r2SCAN gives the (10-10) surface of SiO2 [P3121] (α-quartz structure, 17.0 Å slab, relaxed in the 1×1 cell, a corrugated cut whose sides interlock by 1.15 Å, with O outermost on both sides, on one of the slab's two faces, for the Si atom 0.84 Å below the outermost atom) (remark: the slab may have begun to change phase, so it may depend on the thickness; may depend on the slab's thickness) a z − z_bulk (z along the outward surface normal) of -1.46 Å, a magnitude of the lateral shift from the unrelaxed bulk position of 1.15 Å, a net Bader charge of 3.25 e and a d_min(Si-O) of 1.623 Å.
r2SCAN gives an O atom (neighbours Zn at 2.00 Å (which has 4 O), In at 2.11 Å (5 O), In at 2.19 Å (6 O), In at 2.41 Å (5 O); 3.24 Å from the defect) at an O vacancy (charge 0; the missing O was bonded to 3 In; nearest metals In at 1.7 Å, In at 1.8 Å, In at 2.1 Å, In at 3.5 Å and In at 3.8 Å) in In-Zn-O in the amorphous phase (In:Zn at. ratio 5:1) (remark: not checked against measurements; a learned potential made the glass; it may ionize in a larger cell; with the core hole its sign may differ) an initial-state contribution to the O 1s binding energy shift from the average over O atoms in the defect-free film of 0.25 eV and an initial-state oxygen 1s core-electron binding energy minus that of the same atom without the defect of 0.28 eV.